Simulation summary

Formula & Symmetry & Case & Functional & Result & experiment \\
\hline
RhAsP & P21/c & (001) surface, 5.5 Å film & r²SCAN+rVV10 & E_vac − E_F 5.0 eV & - \\
rutile PbO2 & - & - & r2SCAN meta-GGA & cell length a 4.986 angstrom; lattice parameter c 3.403 angstrom & a = 4.96, c = 3.39 Å (C4 (rutile) type) \\